Simulation summary

Task: estimate the HSE06 on r²SCAN geometries result for an O atom (bonded to 3 In and 1 Zn at 2.05 to 2.29 Å) in amorphous indium gallium zinc oxide with an atomic ratio of In:Ga:Zn = 2:1:1 (melt-quench model no. 3, without defects) (remark: such values missed their lab check; a learned potential made the glass).
Answer: quadrupole coupling C_Q of ¹⁷O -2.95 MHz

Task: estimate the HSE06 on r²SCAN geometries result for an O atom (bonded to 1 In, 1 Ga and 1 Zn; 3.72 Å from the defect) at an O vacancy (charge 0; the missing O was bonded to 1 In, 1 Ga and 2 Zn; nearest metals Ga at 1.5 Å, Zn at 1.8 Å, In at 2.3 Å, Zn at 2.6 Å and Ga at 3.4 Å) in amorphous phase of InGaZnO4 (270 K/ps quench) (remark: such values missed their lab check; a learned potential made the glass; the structure isn't a minimum in HSE06; includes a lasting rearrangement of the glass).
Answer: quadrupole coupling C_Q of ¹⁷O 5.02 MHz

Q: What does HSE06 on r²SCAN geometries give for an O atom (bonded to 2 In and 1 Ga at 1.82 to 2.18 Å) in amorphous indium gallium zinc oxide with an atomic ratio of In:Ga:Zn = 5:1:3 (melt-quench model no. 3, without defects) (remark: such values missed their lab check; a learned potential made the glass)?
A: The quadrupole coupling C_Q of ¹⁷O is 5.75 MHz.

Q: What does r²SCAN with semicore states give for an O atom (bonded to 3 Ga at 1.90 to 2.13 Å) in amorphous Ga2O3 (defect-free, quenched sample 4) (remark: such values missed their lab check; a learned potential made the glass)?
A: The quadrupole coupling C_Q of ¹⁷O is 5.25 MHz.

Q: What does LAK on r²SCAN geometries give for an O atom (bonded to 3 In and 1 Ga; to 3 In without the defect; 3.60 Å from the defect) at an O vacancy (charge 0; the missing O was bonded to 1 In and 2 Ga; nearest metals Ga at 1.6 Å, In at 2.2 Å, Ga at 3.1 Å, Ga at 3.7 Å and In at 3.8 Å) in amorphous In-Ga oxide (In:Ga = 1:1) (remark: such values missed their lab check; a learned potential made the glass)?
A: The quadrupole coupling C_Q of ¹⁷O is -4.03 MHz.

Task: estimate the r2SCAN meta-GGA result for an O atom (bonded to 2 In and 1 Zn; 2.93 Å from the defect) at interstitial H (charge -1; as H on metal; nearest metals Zn at 1.7 Å, In at 1.9 Å, In at 2.8 Å, Zn at 3.0 Å and Zn at 3.2 Å) in amorphous In-Ga-Zn oxide (In:Ga:Zn = 3:1:2) (remark: such values missed their lab check; a learned potential made the glass; usually not the lowest form at this charge; includes a lasting rearrangement of the glass).
Answer: quadrupole coupling C_Q of ¹⁷O 4.15 MHz and field-gradient asymmetry η 0.35

Q: What does r2SCAN meta-GGA give for an O atom (bonded to 1 In, 1 Ga and 1 Zn; 2.62 Å from the defect) at an O vacancy holding two H (charge 0; as two H on metals; the missing O was bonded to 2 Ga and 1 Zn; nearest metals Ga at 1.9 Å, Ga at 2.0 Å, Zn at 2.2 Å, Ga at 3.1 Å and Ga at 3.2 Å) in amorphous indium gallium zinc oxide with an atomic ratio of In:Ga:Zn = 1:3:2 (remark: such values missed their lab check; a learned potential made the glass)?
A: The quadrupole coupling C_Q of ¹⁷O is 4.83 MHz and the field-gradient asymmetry η is 0.26.

Task: estimate the r2SCAN meta-GGA result for an O atom (bonded to 1 In, 1 Ga and 1 Zn; 2.75 Å from the defect) at an O vacancy holding two H (charge +2; as one H on metal and a hydroxyl; the missing O was bonded to 1 In, 1 Ga and 2 Zn; nearest metals In at 2.0 Å, Zn at 2.2 Å, Zn at 2.4 Å, Ga at 2.6 Å and Zn at 3.5 Å) in amorphous indium gallium zinc oxide with an atomic ratio of In:Ga:Zn = 1:1:2 (remark: such values missed their lab check; a learned potential made the glass; includes a lasting rearrangement of the glass; the sign means little, as η is near 1).
Answer: quadrupole coupling C_Q of ¹⁷O 3.35 MHz and field-gradient asymmetry η 0.99

Q: What does LAK on r²SCAN geometries give for an O atom (bonded to 1 In and 2 Zn; 2.63 Å from the defect) at an O vacancy (charge +2; the missing O was bonded to 1 In and 3 Zn; nearest metals In at 2.0 Å, Zn at 2.4 Å, Zn at 2.4 Å, Zn at 2.5 Å and Zn at 3.1 Å) in amorphous indium gallium zinc oxide with an atomic ratio of In:Ga:Zn = 1:1:4 (remark: such values missed their lab check; a learned potential made the glass)?
A: The quadrupole coupling C_Q of ¹⁷O is 4.59 MHz.

Task: estimate the HSE06 on r²SCAN geometries result for an O atom (bonded to 2 In and 2 Zn at 1.92 to 2.36 Å) in amorphous oxide of In and Zn in the atomic ratio 2:1 (melt-quench model no. 2, without defects) (remark: such values missed their lab check; a learned potential made the glass).
Answer: quadrupole coupling C_Q of ¹⁷O -2.76 MHz

Task: estimate the r²SCAN with semicore states result for an O atom (bonded to 1 In, 1 Ga and 1 Zn at 1.83 to 2.05 Å) in amorphous indium gallium zinc oxide with an atomic ratio of In:Ga:Zn = 4:2:3 (melt-quench model no. 2, without defects) (remark: such values missed their lab check; a learned potential made the glass).
Answer: quadrupole coupling C_Q of ¹⁷O 4.08 MHz

Q: What does LAK on r²SCAN geometries give for an O atom (neighbours Zn at 1.97 Å (which has 4 O), Zn at 2.04 Å (4 O), In at 2.13 Å (4 O), In at 2.27 Å (6 O); 2.62 Å from the defect) at an O vacancy holding one H (charge +1; as H on metal; the missing O was bonded to 1 In, 1 Ga and 1 Zn; nearest metals Ga at 1.8 Å, In at 2.0 Å, Zn at 2.8 Å, In at 3.4 Å and Zn at 3.7 Å) in amorphous In-Ga-Zn oxide (In:Ga:Zn = 5:1:6) (remark: such values missed their lab check; a learned potential made the glass)?
A: The quadrupole coupling C_Q of ¹⁷O is 2.51 MHz and the field-gradient asymmetry η is 0.70.

Q: What does HSE06 on r²SCAN geometries give for an O atom (bonded to 2 In and 2 Ga; 2.81 Å from the defect) at an O vacancy holding one H (charge -1; as H on metal; the missing O was bonded to 1 In and 3 Ga; nearest metals In at 2.0 Å, Ga at 2.1 Å, Ga at 2.2 Å, Ga at 2.4 Å and Ga at 3.2 Å) in amorphous oxide of In and Ga in the atomic ratio 1:2 (remark: such values missed their lab check; a learned potential made the glass; metals trap two of the electrons, and in HSE06 such forms are almost never as stable as charge +1)?
A: The quadrupole coupling C_Q of ¹⁷O is -2.61 MHz.

Task: estimate the LAK on r²SCAN geometries result for an O atom (bonded to 4 In; 3.32 Å from the defect) at an O vacancy holding one H (charge -1; as H on metal; the missing O was bonded to 2 In and 2 Zn; nearest metals Ga at 1.6 Å, In at 1.6 Å, Zn at 2.1 Å, Ga at 3.2 Å and Zn at 3.4 Å) in amorphous indium gallium zinc oxide with an atomic ratio of In:Ga:Zn = 3:1:1 (remark: such values missed their lab check; a learned potential made the glass; it may ionize in a larger cell; metals trap two of the electrons, and in HSE06 such forms are almost never as stable as charge +1).
Answer: quadrupole coupling C_Q of ¹⁷O -1.95 MHz

Task: estimate the LAK on r²SCAN geometries result for an O atom (neighbours Ga at 1.91 Å (which has 4 O), Ga at 1.97 Å (5 O), In at 2.23 Å (5 O), In at 2.26 Å (5 O); 2.9 Å from the defect) at an O vacancy (charge +2; the missing O was bonded to 2 In and 1 Ga; nearest metals Ga at 1.8 Å, In at 2.5 Å, In at 2.6 Å, In at 2.9 Å and In at 3.4 Å) in amorphous In-Ga oxide (In:Ga = 2:1) (remark: such values missed their lab check; a learned potential made the glass; includes a lasting rearrangement of the glass).
Answer: quadrupole coupling C_Q of ¹⁷O -2.98 MHz and field-gradient asymmetry η 0.20

Q: What does r²SCAN with semicore states give for an O atom (bonded to 2 In, 1 Ga and 1 Zn at 1.90 to 2.27 Å) in amorphous indium gallium zinc oxide with an atomic ratio of In:Ga:Zn = 10:1:1 (melt-quench model no. 3, without defects) (remark: such values missed their lab check; a learned potential made the glass)?
A: The quadrupole coupling C_Q of ¹⁷O is -3.05 MHz.

Q: What does HSE06 on r²SCAN geometries give for an O atom (bonded to 3 In and 1 Zn; 2.91 Å from the defect) at interstitial H (charge -1; as a hydroxyl; nearest metals Zn at 2.4 Å, Ga at 2.5 Å, In at 2.7 Å, In at 2.7 Å and In at 2.7 Å) in amorphous indium gallium zinc oxide with an atomic ratio of In:Ga:Zn = 2:1:3 (remark: such values missed their lab check; a learned potential made the glass; metals trap two of the electrons, and in HSE06 such forms are almost never as stable as charge +1; includes a lasting rearrangement of the glass)?
A: The quadrupole coupling C_Q of ¹⁷O is 3.07 MHz.

Q: What does LAK on r²SCAN geometries give for an O atom (of a hydroxyl; neighbours In at 2.14 Å (which has 5 O), Zn at 2.46 Å (5 O), In at 2.48 Å (6 O), In at 2.52 Å (6 O); H at 1.012 Å; 1.01 Å from the defect) at interstitial H (charge -1; as a hydroxyl; nearest metals In at 2.6 Å, In at 2.7 Å, In at 2.8 Å, In at 2.9 Å and In at 2.9 Å) in amorphous In-Zn oxide (In:Zn = 5:1) (remark: such values missed their lab check; a learned potential made the glass; it may ionize in a larger cell; metals trap two of the electrons, and in HSE06 such forms are almost never as stable as charge +1; includes a lasting rearrangement of the glass)?
A: The quadrupole coupling C_Q of ¹⁷O is -4.34 MHz and the field-gradient asymmetry η is 0.31.

Q: What does HSE06 on r²SCAN geometries give for an O atom (bonded to 4 Zn; 3.03 Å from the defect) at an O vacancy holding two H (charge +2; as one H on metal and a hydroxyl; the missing O was bonded to 1 Ga and 3 Zn; nearest metals Ga at 1.7 Å, Zn at 2.0 Å, Zn at 2.1 Å, Zn at 2.4 Å and Ga at 3.3 Å) in amorphous indium gallium zinc oxide with an atomic ratio of In:Ga:Zn = 1:3:6 (remark: such values missed their lab check; a learned potential made the glass; includes a lasting rearrangement of the glass)?
A: The quadrupole coupling C_Q of ¹⁷O is -3.01 MHz.

Q: What does LAK on r²SCAN geometries give for an O atom (bonded to 1 In, 1 Ga and 1 Zn at 1.87 to 2.03 Å) in amorphous In-Ga-Zn oxide (In:Ga:Zn = 1:2:1) (defect-free, quenched sample 3) (remark: such values missed their lab check; a learned potential made the glass)?
A: The quadrupole coupling C_Q of ¹⁷O is 4.25 MHz.

Q: What does r2SCAN meta-GGA give for an O atom (bonded to 3 Ga; 3.37 Å from the defect) at an O vacancy holding two H (charge 0; as two H on metals; the missing O was bonded to 2 Ga and 2 Zn; nearest metals Zn at 1.8 Å, Ga at 2.0 Å, Ga at 2.1 Å, Zn at 2.3 Å and Ga at 3.3 Å) in amorphous oxide of Ga and Zn in the atomic ratio 5:1 (remark: such values missed their lab check; a learned potential made the glass)?
A: The quadrupole coupling C_Q of ¹⁷O is 5.77 MHz and the field-gradient asymmetry η is 0.53.

Task: estimate the r2SCAN meta-GGA result for an O atom (bonded to 2 In, 1 Ga and 1 Zn; 3.61 Å from the defect) at an O vacancy holding two H (charge +2; as one H on metal and a hydroxyl; the missing O was bonded to 1 In and 2 Ga; nearest metals Ga at 2.0 Å, In at 2.0 Å, Ga at 2.5 Å, Zn at 3.5 Å and Ga at 3.5 Å) in amorphous In-Ga-Zn oxide (In:Ga:Zn = 2:3:1) (remark: such values missed their lab check; a learned potential made the glass).
Answer: quadrupole coupling C_Q of ¹⁷O 3.66 MHz and field-gradient asymmetry η 0.41

Q: What does HSE06 on r²SCAN geometries give for an O atom (bonded to 1 In and 3 Zn; 2.70 Å from the defect) at an O vacancy holding one H (charge -1; as H on metal; the missing O was bonded to 1 In and 3 Zn; nearest metals Zn at 1.5 Å, Zn at 1.8 Å, In at 2.0 Å, Zn at 2.5 Å and Zn at 3.1 Å) in amorphous oxide of In and Zn in the atomic ratio 1:3 (remark: such values missed their lab check; a learned potential made the glass; it may ionize in a larger cell; metals trap two of the electrons, and in HSE06 such forms are almost never as stable as charge +1)?
A: The quadrupole coupling C_Q of ¹⁷O is 2.32 MHz.